{"formula": "Ti2Ta5", "sg": "I4/mmm", "xc": "r2SCAN", "field gradient Vzz (Ti) [×10²¹ V/m²]": 0.46, "field gradient's asymmetry (Ti)": 0.40, "quadrupole coupling size (Ti) [MHz]": 2.77, "highest NQR line (Ti) [MHz]": 0.584}
{"formula": "(NO2)SbF6", "sg": "Cmmm", "xc": "r2SCAN+rVV10", "field gradient Vzz (Sb) [×10²¹ V/m²]": -3.39, "field gradient's asymmetry (Sb)": 0.69, "quadrupole coupling size (Sb) [MHz]": 44.5, "highest NQR line (Sb) [MHz]": 12.4, "field gradient Vzz (N) [×10²¹ V/m²]": 0.39, "field gradient's asymmetry (N)": 0.81}
{"formula": "C9H10N2S", "sg": "P-1", "xc": "r2SCAN+rVV10", "field gradient Vzz (S) [×10²¹ V/m²]": -20.6, "field gradient's asymmetry (S)": 0.75, "quadrupole coupling size (S) [MHz]": 34.5, "highest NQR line (S) [MHz]": 18.8}
{"formula": "tetragonal B4 Ru4 Sr1", "sg": "P4_2/n", "xc": "r2SCAN", "field gradient Vzz (Sr) [×10²¹ V/m²]": 7.83, "field gradient's asymmetry (Sr)": 0.00, "quadrupole coupling size (Sr) [MHz]": 57.8, "highest NQR line (Sr) [MHz]": 9.63, "field gradient Vzz (Ru) [×10²¹ V/m²]": 9.56, "field gradient's asymmetry (Ru)": 0.44}
{"formula": "tetragonal Pt2 Pu2 Sn1", "sg": "P4/mbm", "xc": "r2SCAN", "field gradient Vzz (Sn) [×10²¹ V/m²]": 6.82, "field gradient's asymmetry (Sn)": 0.00}
{"formula": "NaYPd6O8", "sg": "Pm-3", "xc": "r2SCAN", "field gradient Vzz (Na) [×10²¹ V/m²]": 0.00, "field gradient Vzz (Y) [×10²¹ V/m²]": 0.00, "field gradient Vzz (O) [×10²¹ V/m²]": -11.9, "field gradient's asymmetry (O)": 0.00, "quadrupole coupling size (O) [MHz]": 7.38, "highest NQR line (O) [MHz]": 2.21}
{"formula": "orthorhombic Cl6 H12 N4 Pt1 Sn1", "sg": "Cmce", "xc": "r2SCAN+rVV10", "field gradient Vzz (Sn) [×10²¹ V/m²]": -3.14, "field gradient's asymmetry (Sn)": 0.09, "field gradient Vzz (N) [×10²¹ V/m²]": -2.69, "field gradient's asymmetry (N)": 0.09, "quadrupole coupling size (N) [MHz]": 1.33, "highest NQR line (N) [MHz]": 1.02}
{"formula": "monoclinic Au1 Se1 Te2 Y4", "sg": "P2/m", "xc": "r2SCAN+rVV10", "field gradient Vzz (Se) [×10²¹ V/m²]": -2.13, "field gradient's asymmetry (Se)": 0.65}
{"formula": "hexagonal In3 Sc5 Zn1", "sg": "P6_3/mcm", "xc": "r2SCAN", "field gradient Vzz (Zn) [×10²¹ V/m²]": -2.01, "field gradient's asymmetry (Zn)": 0.00, "quadrupole coupling size (Zn) [MHz]": 5.94, "highest NQR line (Zn) [MHz]": 1.78, "field gradient Vzz (In) [×10²¹ V/m²]": -9.28, "field gradient's asymmetry (In)": 0.53}
{"formula": "monoclinic Br1 I3 Tl4", "sg": "P2/c", "xc": "r2SCAN+rVV10", "field gradient Vzz (Br) [×10²¹ V/m²]": 0.78, "field gradient's asymmetry (Br)": 0.35, "quadrupole coupling size (Br) [MHz]": 5.85, "highest NQR line (Br) [MHz]": 2.98}
{"formula": "monoclinic Bi2 Co1 O6 Rh1", "sg": "P2_1/c", "xc": "r2SCAN+U", "field gradient Vzz (Bi) [×10²¹ V/m²]": -8.27, "field gradient's asymmetry (Bi)": 0.83, "quadrupole coupling size (Bi) [MHz]": 84.4, "highest NQR line (Bi) [MHz]": 13.2, "field gradient Vzz (Co) [×10²¹ V/m²]": 10.0, "field gradient's asymmetry (Co)": 0.20}
{"formula": "trigonal C2 Rh1 Sr2", "sg": "P-3m1", "xc": "r2SCAN", "field gradient Vzz (Sr) [×10²¹ V/m²]": 7.46, "field gradient's asymmetry (Sr)": 0.00, "quadrupole coupling size (Sr) [MHz]": 55.0, "highest NQR line (Sr) [MHz]": 9.17, "field gradient Vzz (Rh) [×10²¹ V/m²]": -22.5, "field gradient's asymmetry (Rh)": 0.00}
{"formula": "tetragonal Nb1 Ni14 Sn1", "sg": "P4/mmm", "xc": "r2SCAN", "field gradient Vzz (Nb) [×10²¹ V/m²]": -4.08, "field gradient's asymmetry (Nb)": 0.10, "quadrupole coupling size (Nb) [MHz]": 31.5, "highest NQR line (Nb) [MHz]": 5.25, "field gradient Vzz (Sn) [×10²¹ V/m²]": 1.40, "field gradient's asymmetry (Sn)": 0.66}
{"formula": "Tl2CrPaS4", "sg": "P2/m", "xc": "r2SCAN", "field gradient Vzz (Cr) [×10²¹ V/m²]": -2.98, "field gradient's asymmetry (Cr)": 0.33, "quadrupole coupling size (Cr) [MHz]": 10.8, "highest NQR line (Cr) [MHz]": 5.51}
{"formula": "monoclinic Ag1 Bi1 Cl5 K1", "sg": "C2/c", "xc": "r2SCAN+rVV10", "field gradient Vzz (K) [×10²¹ V/m²]": -1.91, "field gradient's asymmetry (K)": 0.54, "quadrupole coupling size (K) [MHz]": 2.79, "highest NQR line (K) [MHz]": 1.46, "field gradient Vzz (Ag) [×10²¹ V/m²]": 4.58, "field gradient's asymmetry (Ag)": 0.60}
{"formula": "monoclinic Al3 Ba1 Mg6", "sg": "P2_1/c", "xc": "r2SCAN", "field gradient Vzz (Ba) [×10²¹ V/m²]": 1.84, "field gradient's asymmetry (Ba)": 0.24, "quadrupole coupling size (Ba) [MHz]": 10.5, "highest NQR line (Ba) [MHz]": 5.30}
{"formula": "Tl2ZrCl5F", "sg": "I4mm", "xc": "r2SCAN+rVV10", "field gradient Vzz (Tl) [×10²¹ V/m²]": 3.70, "field gradient's asymmetry (Tl)": 0.04, "field gradient Vzz (Zr) [×10²¹ V/m²]": -9.20, "field gradient's asymmetry (Zr)": 0.00, "quadrupole coupling size (Zr) [MHz]": 39.1, "highest NQR line (Zr) [MHz]": 11.7}
{"formula": "orthorhombic Ag1 Cu2 La2", "sg": "Cmmm", "xc": "r2SCAN", "field gradient Vzz (La) [×10²¹ V/m²]": -4.27, "field gradient's asymmetry (La)": 0.81, "quadrupole coupling size (La) [MHz]": 21.3, "highest NQR line (La) [MHz]": 4.24, "field gradient Vzz (Cu) [×10²¹ V/m²]": 4.95, "field gradient's asymmetry (Cu)": 0.05}
{"formula": "trigonal Bi1 Cl6 Rb1 Sr1", "sg": "P-31c", "xc": "r2SCAN+rVV10", "field gradient Vzz (Cl) [×10²¹ V/m²]": 8.51, "field gradient's asymmetry (Cl)": 0.34, "quadrupole coupling size (Cl) [MHz]": 16.8, "highest NQR line (Cl) [MHz]": 8.56}
{"formula": "monoclinic C12H8CdCl2N2", "sg": "C2/c", "xc": "r2SCAN+rVV10", "field gradient Vzz (N) [×10²¹ V/m²]": -7.48, "field gradient's asymmetry (N)": 0.13, "quadrupole coupling size (N) [MHz]": 3.70, "highest NQR line (N) [MHz]": 2.90, "field gradient Vzz (Cd) [×10²¹ V/m²]": 8.45, "field gradient's asymmetry (Cd)": 0.20}
{"formula": "tetragonal Ba2 Cu3 Lu1 O6", "sg": "P4/mmm", "xc": "r2SCAN+U", "field gradient Vzz (Ba) [×10²¹ V/m²]": 14.4, "field gradient's asymmetry (Ba)": 0.00, "quadrupole coupling size (Ba) [MHz]": 82.0, "highest NQR line (Ba) [MHz]": 41.0, "field gradient Vzz (Lu) [×10²¹ V/m²]": -1.96, "field gradient's asymmetry (Lu)": 0.00}
{"formula": "monoclinic As2 Cs1 Ga1 Zn1", "sg": "C2/m", "xc": "r2SCAN+rVV10", "field gradient Vzz (Cs) [×10²¹ V/m²]": 9.47, "field gradient's asymmetry (Cs)": 0.38, "quadrupole coupling size (Cs) [MHz]": 0.785, "highest NQR line (Cs) [MHz]": 0.166, "field gradient Vzz (Zn) [×10²¹ V/m²]": 4.32, "field gradient's asymmetry (Zn)": 0.40}
{"formula": "trigonal F6 Fr2 Pa1", "sg": "P-3m1", "xc": "r2SCAN", "field gradient Vzz (Fr) [×10²¹ V/m²]": -9.04, "field gradient's asymmetry (Fr)": 0.00, "field gradient Vzz (F) [×10²¹ V/m²]": 1.14, "field gradient's asymmetry (F)": 0.44}
{"formula": "triclinic C16H22ORu", "sg": "P-1", "xc": "r2SCAN+rVV10", "field gradient Vzz (Ru) [×10²¹ V/m²]": -9.81, "field gradient's asymmetry (Ru)": 0.77, "quadrupole coupling size (Ru) [MHz]": 109, "highest NQR line (Ru) [MHz]": 30.0, "field gradient Vzz (O) [×10²¹ V/m²]": 0.98, "field gradient's asymmetry (O)": 0.59}
{"formula": "orthorhombic Ac1 Cu1 Ra1 Te3", "sg": "Cmcm", "xc": "r2SCAN+rVV10", "field gradient Vzz (Ra) [×10²¹ V/m²]": -7.54, "field gradient's asymmetry (Ra)": 0.75, "field gradient Vzz (Cu) [×10²¹ V/m²]": -1.49, "field gradient's asymmetry (Cu)": 0.12, "quadrupole coupling size (Cu) [MHz]": 7.92, "highest NQR line (Cu) [MHz]": 3.97}
{"formula": "monoclinic Cs1 Ga1 O3 Rb2", "sg": "C2/m", "xc": "r2SCAN", "field gradient Vzz (Cs) [×10²¹ V/m²]": 5.16, "field gradient's asymmetry (Cs)": 0.35, "quadrupole coupling size (Cs) [MHz]": 0.428, "highest NQR line (Cs) [MHz]": 0.091, "field gradient Vzz (Ga) [×10²¹ V/m²]": 8.79, "field gradient's asymmetry (Ga)": 0.25}
{"formula": "monoclinic C13H15O4P", "sg": "P2_1", "xc": "r2SCAN+rVV10", "field gradient Vzz (P) [×10²¹ V/m²]": 4.35, "field gradient's asymmetry (P)": 0.90}
{"formula": "orthorhombic Nb5 O13 Sr1", "sg": "Pbcm", "xc": "r2SCAN", "field gradient Vzz (Sr) [×10²¹ V/m²]": 10.4, "field gradient's asymmetry (Sr)": 0.76, "quadrupole coupling size (Sr) [MHz]": 76.7, "highest NQR line (Sr) [MHz]": 12.2}
{"formula": "orthorhombic Ga1 Pt4 Sc2 Si1", "sg": "Amm2", "xc": "r2SCAN", "field gradient Vzz (Ga) [×10²¹ V/m²]": -4.53, "field gradient's asymmetry (Ga)": 0.79, "quadrupole coupling size (Ga) [MHz]": 18.7, "highest NQR line (Ga) [MHz]": 10.3, "field gradient Vzz (Si) [×10²¹ V/m²]": 1.59, "field gradient's asymmetry (Si)": 0.77}
{"formula": "hexagonal Lu1 Ni1 Zn4", "sg": "P-6m2", "xc": "r2SCAN", "field gradient Vzz (Lu) [×10²¹ V/m²]": 11.9, "field gradient's asymmetry (Lu)": 0.00, "quadrupole coupling size (Lu) [MHz]": 1008, "highest NQR line (Lu) [MHz]": 216, "field gradient Vzz (Ni) [×10²¹ V/m²]": -1.27, "field gradient's asymmetry (Ni)": 0.00}
{"formula": "monoclinic N3 O2 Ti8", "sg": "C2/m", "xc": "r2SCAN", "field gradient Vzz (O) [×10²¹ V/m²]": 0.63, "field gradient's asymmetry (O)": 0.45, "quadrupole coupling size (O) [MHz]": 0.392, "highest NQR line (O) [MHz]": 0.113}
{"formula": "tetragonal Bi2 La1 Rh1", "sg": "P4/nmm", "xc": "r2SCAN+rVV10", "field gradient Vzz (La) [×10²¹ V/m²]": -3.96, "field gradient's asymmetry (La)": 0.00, "quadrupole coupling size (La) [MHz]": 19.7, "highest NQR line (La) [MHz]": 4.23, "field gradient Vzz (Rh) [×10²¹ V/m²]": -2.42, "field gradient's asymmetry (Rh)": 0.00}